Simulation summary

orthorhombic Fe2Pt2PdNi3 (Pmm2)
functional: r2SCAN meta-GGA
remark: doubtful: it includes the strain energy of another functional's geometry
ΔE_f: -0.2 eV atom⁻¹